Simulation summary

SiSb2Se4 in R-3m | rev-vdW-DF2 | bulk modulus 40 GPa
Mg4ZnCdO6 in C2/m | r²SCAN | static dielectric constant 15.4